Simulation summary

formula; system; theory; remark; result
Sc_Ti at the Ti3SiC2(0001)/4H-SiC(0001) interface; areal density 3.05 × 10¹⁴ cm⁻²; hybrid DFT (HSE06); "an idealized interface; the same calculation in r2SCAN failed its lab check on Si and Ge"; "energy change on moving the impurity from the main interface site to the Ti site in the first atomic layer of Ti3SiC2 0.00 eV; site energy when replacing titanium in the interior of Ti3SiC2, with the main interface site taken as zero -0.10 eV"
Pd(001)/GaAs(001) interface with Mg on the Ga site; areal density 1.56 × 10¹⁴ cm⁻²; DFT (r2SCAN); "an idealized interface; this method failed its lab check on Si and Ge"; "site energy when replacing gallium in the interior of GaAs, with the main interface site taken as zero 0.51 eV; energy change on moving the impurity from the main interface site to the Ga site in the 7th atomic layer of GaAs 0.39 eV; energy relative to the main interface site (Ga site, third atomic layer of GaAs) 0.00 eV; energy change on moving the impurity from the main interface site to the Ga site in the first atomic layer of GaAs 0.36 eV"
Cl as an interstitial at the interface of In0.5Al0.5As on InP(001); 1.43×10¹⁴ per cm²; DFT (r2SCAN); a nearly equal site gives another shift; "E(interstitial in InP bulk) − E(main interface site) 0.73 eV; energy difference, interfacial interstitial minus principal interface site 0.00 eV; E(interstitial in In0.5Al0.5As bulk) − E(main interface site) -0.09 eV"
Zr substituting for Ti at the interface between C49-TiSi2(010) and Si0.5Ge0.5(001); areal density 1.62 × 10¹⁴ cm⁻²; hybrid DFT (HSE06); "an idealized interface; the same calculation in r2SCAN failed its lab check"; "substitutional impurity energy on the Ti site in the second atomic layer of C49-TiSi2, relative to the main interface site 0.00 eV; energy difference between X_Ti in bulk C49-TiSi2 and the impurity at the main interface site (bulk minus interface) 0.38 eV"